Q: What does DFT-r2SCAN give for a Zr_Ti center in PdTaTiHf in P4mm (1 in 8)?
A: The lattice parameter a is 3.242 Å, the lattice constant c is 6.784 Å, the average bond length at the dopant site (8 nearest neighbors) is 2.867 Å and the relative change in volume per atom is 1.049 %.

Task: estimate the DFT-r2SCAN result for a Ga_Si center (site 1 of 2) in PtMoHf2Si2 in Pmc21 (1 in 8).
Answer: lattice parameter a 3.969 Å, b 7.686 Å, lattice constant c 6.483 Å, average bond length at the dopant site (9 nearest neighbors) 2.728 Å and relative change in volume per atom 0.828 %

Q: What does DFT-r2SCAN give for a Ga_Co center in CoFe6Ge in P4/mmm (1 in 4)?
A: The lattice parameter a is 4.036 Å, the lattice constant c is 5.856 Å, the average bond length at the dopant site (8 nearest neighbors) is 2.519 Å and the relative change in volume per atom is 0.496 %.

Q: What does DFT-r2SCAN give for a Zn_Cu center (5-fold site) in Cu2CaAs2 in Cmme (1 in 12)?
A: The lattice parameter a is 5.918 Å, the b is 5.926 Å, the lattice constant c is 10.16 Å, the average bond length at the dopant site (5 nearest neighbors) is 2.521 Å and the relative change in volume per atom is 1.227 %.

Q: What does DFT-r2SCAN give for a Cu_Mn center in MnSc2Ge2 in P4/mbm (1 in 6) (remark: not the ground state)?
A: The lattice parameter a is 6.700 Å, the lattice constant c is 4.039 Å, the average bond length at the dopant site (4 nearest neighbors) is 2.625 Å and the relative change in volume per atom is -0.672 %.

Task: estimate the DFT-r2SCAN result for Te substituting for Sb (site 2 of 2) in In3AlAs2Sb2 in P3m1 (1 in 8).
Answer: lattice parameter a 4.405 Å, lattice constant c 14.54 Å, average bond length at the dopant site (4 nearest neighbors) 2.902 Å and relative change in volume per atom 0.820 %

Task: estimate the DFT-r2SCAN result for As substituting for Se in K2SnSeTe in P-1 (1 in 6).
Answer: lattice parameter a 4.432 Å, b 9.229 Å, lattice constant c 9.826 Å, average distance from the dopant site to its nearest neighbor 2.477 Å and relative change in volume per atom -0.315 %

Task: estimate the DFT-r2SCAN result for Ta2NbN3 in Amm2.
Answer: lattice parameter a 2.885 Å, b 2.945 Å and lattice constant c 15.30 Å